Calculated properties

gaseous IrF3, name: iridium trifluoride by binary-encounter-Bethe (BEB) theory on G0W0 levels//ωB97X-D3(BJ) (remark: not checked against measurements) → ⟨σ_ion v⟩ for Maxwellian electrons at kT_e = 2 eV 1e-16 m³/s, ⟨σ_ion v⟩ for Maxwellian electrons at kT_e = 3 eV 1e-15 m³/s, ⟨σ_ion v⟩ for Maxwellian electrons at kT_e = 5 eV 8e-15 m³/s, ⟨σ_ion v⟩ for Maxwellian electrons at kT_e = 10 eV 4.9e-14 m³/s
gaseous LaCl2(NHMe), name: dichloro(methylamido)lanthanum by binary-encounter-Bethe (BEB) theory on G0W0 levels//ωB97X-D3(BJ) (remark: not checked against measurements) → ⟨σ_ion v⟩ for Maxwellian electrons at kT_e = 2 eV 6.2e-16 m³/s, ⟨σ_ion v⟩ for Maxwellian electrons at kT_e = 3 eV 4.9e-15 m³/s, ⟨σ_ion v⟩ for Maxwellian electrons at kT_e = 5 eV 3e-14 m³/s, ⟨σ_ion v⟩ for Maxwellian electrons at kT_e = 10 eV 1.4e-13 m³/s
gaseous TaEtCl2, name: dichloro(ethyl)tantalum by binary-encounter-Bethe (BEB) theory on G0W0 levels//ωB97X-D3(BJ) (remark: not checked against measurements; a ground state's spin is unsure) → ⟨σ_ion v⟩ for Maxwellian electrons at kT_e = 2 eV 8.2e-16 m³/s, ⟨σ_ion v⟩ for Maxwellian electrons at kT_e = 3 eV 5.4e-15 m³/s, ⟨σ_ion v⟩ for Maxwellian electrons at kT_e = 5 eV 3.1e-14 m³/s, ⟨σ_ion v⟩ for Maxwellian electrons at kT_e = 10 eV 1.4e-13 m³/s
gaseous NbO2Br, name: bromodioxoniobium by binary-encounter-Bethe (BEB) theory on G0W0 levels//ωB97X-D3(BJ) (remark: not checked against measurements) → ⟨σ_ion v⟩ for Maxwellian electrons at kT_e = 2 eV 2.4e-16 m³/s, ⟨σ_ion v⟩ for Maxwellian electrons at kT_e = 3 eV 2.3e-15 m³/s, ⟨σ_ion v⟩ for Maxwellian electrons at kT_e = 5 eV 1.6e-14 m³/s, ⟨σ_ion v⟩ for Maxwellian electrons at kT_e = 10 eV 8.1e-14 m³/s
gaseous S(OH)(OtBu), name: (tert-butoxo)(hydroxo)sulfur by binary-encounter-Bethe (BEB) theory on Hartree-Fock orbitals with an ωB97M-V threshold (remark: not checked against measurements) → ⟨σ_ion v⟩ for Maxwellian electrons at kT_e = 2 eV 3.9e-16 m³/s, ⟨σ_ion v⟩ for Maxwellian electrons at kT_e = 3 eV 2.9e-15 m³/s, ⟨σ_ion v⟩ for Maxwellian electrons at kT_e = 5 eV 1.9e-14 m³/s, ⟨σ_ion v⟩ for Maxwellian electrons at kT_e = 10 eV 1e-13 m³/s
gaseous SeCl(NHtBu), name: (tert-butylamido)chloroselenium by binary-encounter-Bethe (BEB) theory on G0W0 levels//ωB97X-D3(BJ) (remark: not checked against measurements) → ⟨σ_ion v⟩ for Maxwellian electrons at kT_e = 2 eV 6.6e-16 m³/s, ⟨σ_ion v⟩ for Maxwellian electrons at kT_e = 3 eV 5e-15 m³/s, ⟨σ_ion v⟩ for Maxwellian electrons at kT_e = 5 eV 3.1e-14 m³/s, ⟨σ_ion v⟩ for Maxwellian electrons at kT_e = 10 eV 1.6e-13 m³/s
gaseous AlH2(nBu), name: butyldihydridoaluminium by binary-encounter-Bethe (BEB) theory on G0W0 levels//ωB97X-D3(BJ) (remark: not checked against measurements) → ⟨σ_ion v⟩ for Maxwellian electrons at kT_e = 2 eV 3.7e-16 m³/s, ⟨σ_ion v⟩ for Maxwellian electrons at kT_e = 3 eV 3.3e-15 m³/s, ⟨σ_ion v⟩ for Maxwellian electrons at kT_e = 5 eV 2.2e-14 m³/s, ⟨σ_ion v⟩ for Maxwellian electrons at kT_e = 10 eV 1.1e-13 m³/s
gaseous SbCl2(OtBu), name: (tert-butoxo)dichloroantimony by binary-encounter-Bethe (BEB) theory on Hartree-Fock orbitals with an ωB97M-V threshold (remark: not checked against measurements) → ⟨σ_ion v⟩ for Maxwellian electrons at kT_e = 2 eV 4e-16 m³/s, ⟨σ_ion v⟩ for Maxwellian electrons at kT_e = 3 eV 3.7e-15 m³/s, ⟨σ_ion v⟩ for Maxwellian electrons at kT_e = 5 eV 2.6e-14 m³/s, ⟨σ_ion v⟩ for Maxwellian electrons at kT_e = 10 eV 1.5e-13 m³/s